First-principles data

Calculations on a Mg atom (bonded to 2 C, and to 2 O of the surface) of intact adsorbed MgCp2 on bare amorphous InGaZnO4 (coverage 0.86 per nm²) with r2SCAN on r2SCAN+rVV10 geometries (remark: one small patch, and a learned potential made the glass; partly dissociated, with a bond stretched by over 18%; at best metastable, as a reacted form is lower) yield a Mg Bader charge (ground state) of 1.66 e, a Bader charge on Mg in the core-hole state, including the charge of the hole of 2.12 e and a change in adsorbate Bader electron population from the ground state to the core-hole state (overestimates electron transfer) of 0.25.